Computed values

[PBE0-D3(BJ) on r²SCAN+rVV10 geometries] a-SiBCN (8 at.% H, Si28B24N54C8H10 supercell), reaction B-N + CH3OH → B-OCH3 + H-N of one molecule with one B-N bond, one 1.45 Å bond, chosen for its low-lying saddle point, between the attacked B (bonded to 3 N) and the leaving N (bonded to 1 H and 2 B, at 104° and 118° to the bond) (remark: barely checked against measurements; the glass is a bond-switching model; this glass's gap and easiest reactions may be those of defects; probably about 0.2 eV too low, to judge by coupled cluster on molecules; next to no barrier is left with zero-point energy; the attacked bond doesn't fully break): activation energy Ea from the lowest-energy pre-reaction state at the bond = 0.01 eV
[r²SCAN+rVV10] a-SiO2 (4.1 OH/nm²), reaction (O)2SiHCl* + H2O → (O)2SiH(OH)* + HCl (co-reactant's ligand exchange; following O-H* + SiHCl3 → O-SiHCl2* + HCl and then O-H* + O-SiHCl2* → (O)2SiHCl* + HCl; the grafted Si is bonded to two O of the surface), 1.45 nm² supercell (remark: this method missed its lab check on barriers; one patch of a glass that a learned potential made; the saddle may be that of another motion): activation energy Ea measured from the adsorbed state = 0.79 eV, saddle-point energy relative to the reactant asymptote = 0.20 eV, reverse energy barrier from the product state before desorption = 0.73 eV
[r²SCAN+rVV10] fluorinated (-111)-oriented slab of monoclinic HfO2 with 18.3 × 10¹⁴ fluorine atoms per cm², ligand transfer F* + AlCl2(CH3) → Cl* + AlFCl(CH3), which hands Cl to a top Hf atom (originally bonded to 5 F and 3 O), 1.31 nm² surface cell (remark: this method missed its lab check on barriers; a higher saddle may lie on the way; a lower path may exist; other bonds change too; the barrier may be largely the molecule's release from another site; the starting site has a lower form; the surface is metastable, as it has a lower form): Ea from the adsorbed state = 1.49 eV, saddle-point energy relative to the separated reactants = 0.07 eV, ETS − E_intermediate for the reverse step = 0.18 eV
[r²SCAN+rVV10] hydroxylated anatase TiO2(001), with 4.7 terminal OH per nm², reaction O-H* + GaMe3 → O-GaMe2* + CH4 (first ligand exchange), 1.28 nm² cell (remark: this method missed its lab check on barriers): Ea from the adsorbed state = 0.49 eV, ΔETS with reactants at infinite separation as reference = -0.45 eV, energy barrier of the reverse surface reaction, from adsorbed products = 1.35 eV
[HSE06-D3(BJ)//r²SCAN+rVV10] (110) surface of germanium with every outermost atom terminated by a single hydrogen atom, etch step Br2(g) → Br (on a further Ge and a further Ge) + Br (on a further H), with the surface's Ge-Ge and Ge-H parted, which frees HBr (the first reaction of Br2 near the Ge-Ge back bond of (*Ge)(*GeH)2GeH), 1.36 nm² surface cell (remark: r2SCAN+rVV10 missed its lab check on barriers; another bond may react more easily): Ea (from the adsorbed state) = 0.81 eV, saddle-point energy relative to the separated-reactant asymptote = 0.43 eV, reverse barrier = 0.99 eV
[PBE0-D3(BJ) on r²SCAN+rVV10 geometries] non-crystalline SiC hydrogenated to 42 at.% H (cell formula Si40C44H60), reaction Si-H + CH3OH → Si-OCH3 + H2 of one molecule with one Si-H bond, reaction at the bond whose TS lies lowest of those examined (remark: barely checked against measurements; the glass is a bond-switching model; probably about 0.2 eV too low, to judge by coupled cluster on molecules): activation energy Ea from the lowest-energy pre-reaction state at the bond = 1.54 eV
[HSE06-D3(BJ)//r²SCAN+rVV10 with a ωB97M-V cluster correction] H-terminated Ge(001)-(2×1) except at the reaction site, reaction SiH3Cl(g) → SiH3* + Cl* (dissociative adsorption; SiH3 goes to the Ge atom and Cl to the Sn atom) at neighbouring atoms of two dimers in one row (bare Ge and bare Sn), 2.56 nm² surface cell (remark: r2SCAN+rVV10 missed its lab check on barriers): Ea from the adsorbed state = 0.63 eV, ΔETS with reactants at infinite separation as reference = 0.03 eV, reverse barrier = 1.82 eV, overall activation energy, largest rise from any state to a later one = 0.63 eV
[HSE06-D3(BJ)//r²SCAN+rVV10] Si0.5Ge0.5(100)-(2×1) slab whose dimer atoms each carry one H, reaction Si-H* + AlCl3 → Si-AlCl2* + HCl (ligand exchange on a hydrogen-ended surface), 1.22 nm² surface cell (remark: not checked against measurements; one random arrangement of the alloy): Ea from the adsorbed state = 1.41 eV, ΔETS with reactants at infinite separation as reference = 0.45 eV, energy barrier of the reverse surface reaction, from adsorbed products = 0.30 eV, energetic span of the reaction path, desorption included (largest rise from any state to a later one) = 1.65 eV
[RPBE//r²SCAN+rVV10] (0001) surface of β-Si3N4 terminated by F (6.0 nm⁻²) and NH (6.0 nm⁻²), etch step (*N)SiF3 + CH3F(g) → *N(CH3) + SiF4(g) (CH3F breaking the last Si-N back bond; once the site has reacted with 2 HF), 1.50 nm² surface cell (remark: r2SCAN+rVV10 missed its lab check on barriers): Ea (from the adsorbed state) = 3.26 eV, saddle-point energy relative to the separated-reactant asymptote = 3.31 eV, backward activation energy Ea,b (adsorbed products as reference) = 4.15 eV, overall reaction barrier, taken as the greatest climb from any state to a later one on the energy profile including desorption = 3.31 eV
[RPBE//r²SCAN+rVV10] clean β2(2×4) reconstruction of InAs(001), reaction GaCl3(g) → GaCl2* + Cl* (dissociative adsorption) at the two atoms of one dimer (bare As and bare As), one of the top dimers, in-plane cell area 2.96 nm² (remark: r2SCAN+rVV10 missed its lab check on barriers; a lower path may exist): Ea from the adsorbed state = 1.67 eV, ΔETS with reactants at infinite separation as reference = 0.92 eV, reverse barrier = 0.01 eV
[rev-vdW-DF2//r²SCAN+rVV10] clean (111) surface of Al, reaction Ni(CO)4 → Ni(CO)3* + CO* (dissociative adsorption), 1.10 nm² surface cell (remark: r2SCAN+rVV10 missed its lab check on barriers; the saddle may be that of another motion): energy barrier from a local minimum to a saddle point, largest along the path = 0.14 eV, ΔETS with reactants at infinite separation as reference = -0.35 eV, reverse barrier = 0.48 eV, overall activation energy, largest rise from any state to a later one = 0.14 eV
[HSE06-D3(BJ)//r²SCAN+rVV10] Si(110), with one H on each top Si atom, etch step (*Si)(*SiH)2Si• + CH3Cl(g) → (*Si)(*SiH)2SiCl + CH3(g) (the dangling bond taking Cl from CH3Cl), 1.25 nm² cell (remark: this method missed its lab check on barriers; semilocal DFT tends to lower or remove radicals' barriers): Ea (from the adsorbed state) = 0.42 eV, saddle-point energy relative to the separated-reactant asymptote = 0.18 eV, backward activation energy Ea,b (adsorbed products as reference) = 0.76 eV, overall reaction barrier, taken as the greatest climb from any state to a later one on the energy profile including desorption = 0.42 eV
[rev-vdW-DF2//r²SCAN+rVV10] (NH2 + H)/AlN(10-10) at a coverage of one NH2 on each surface Al and one H on each surface N, reaction NH2* + H2O2 → OOH* + NH3 (surface group's replacement), 0.93 nm² supercell (remark: not checked against measurements; other bonds change too): activation energy Ea measured from the adsorbed state = 0.72 eV, saddle-point energy relative to the reactant asymptote = -0.04 eV, activation energy of the back reaction from an intermediate = 0.17 eV
[RPBE//r²SCAN+rVV10] otherwise clean Si(001)-2×1 with one C atom occupying the closest equivalent top site that is not bonded to the site, reaction SiH3* → SiH2* + H* (decomposition of an adsorbed fragment; the group's H moves to a surface Si atom that is three or more bonds from its site) at the two atoms of one dimer (Si-SiH3 and Si-H), 2.36 nm² surface cell (remark: r2SCAN+rVV10 missed its lab check on barriers; a bare dimer is flat rather than buckled in some state; a lower path may exist; a spin crossing wasn't calculated; a structure isn't fully relaxed; its electronic state is in doubt): activation energy = 1.15 eV, reverse barrier = 0.40 eV
[r²SCAN+rVV10] otherwise H-terminated GaN(0001), reaction NH3(g) + CH3* → NH2* + CH4(g) (exchange with a surface group; the molecule's H atom bonds to the surface group's C atom, and the rest of the molecule stays on the surface) at a surface Al atom next to Ga, three out of four top-layer atoms carry H, as does an Ga next to the site, 1.05 nm² simulation cell (remark: not checked against measurements): Ea from the adsorbed state = 1.21 eV, ΔETS with reactants at infinite separation as reference = -0.79 eV, energy barrier of the reverse surface reaction, from adsorbed products = 0.65 eV
[r²SCAN+rVV10] bare wurtzite ZnO(10-10), reaction Si2Cl6 → SiCl3* + SiCl3* (dissociative adsorption; SiCl3 = trichlorosilyl), 1.34 nm² cell (remark: this method missed its lab check on barriers): Ea from the adsorbed state = 0.32 eV, ΔETS with reactants at infinite separation as reference = -0.94 eV, reverse barrier = 2.03 eV, overall activation energy, largest rise from any state to a later one = 0.32 eV